{"formula": "MnRhPtIn", "sg": "I-4m2", "xc": "r2SCAN + SOC", "orbital magnetic moment of manganese with spins along c [Bohr magnetons]": 0.028, "orbital magnetic moment of indium with spins along c [Bohr magnetons]": -0.002, "local orbital moment on Mn for spin quantisation along the a axis [Bohr magnetons]": 0.024, "local orbital moment on In for spin quantisation along the a axis [Bohr magnetons]": 0.001}
{"formula": "TiNi₄As₂", "sg": "P4₂/mnm, tetragonal", "xc": "r2SCAN + SOC", "orbital magnetic moment of titanium with spins along c [Bohr magnetons]": 0.009}
{"formula": "Co2FeGa", "sg": "P4/mmm", "xc": "r2SCAN + SOC", "orbital magnetic moment of iron with spins along c [Bohr magnetons]": 0.048, "local orbital moment on Fe for spin quantisation along the a axis [Bohr magnetons]": 0.045}
{"formula": "FeCo5Al4", "sg": "P4/mmm", "xc": "r2SCAN + SOC", "orbital magnetic moment of iron with spins along c [Bohr magnetons]": 0.049, "local orbital moment on Fe for spin quantisation along the a axis [Bohr magnetons]": 0.045}